At the ωB97M-V//ωB97X-D3(BJ) level, gaseous MnCp(CO)(OH2) (name: aqua(carbonyl)(cyclopentadienyl)manganese) (remark: spin-contaminated) shows a Mn 3d contribution to the orbital occupied by the extra electron in the fragmented anion of 38 %, a C 2p contribution to the orbital occupied by the extra electron in the fragmented anion of 37 %, an O 2p contribution to the orbital occupied by the extra electron in the fragmented anion of 21 %, a contribution from outside the free atoms' occupied shells to the added electron's orbital in the fragmented anion of 5 % and an RMS orbital radius r_rms of the additional electron in the fragmented negative ion of 1.7 Å.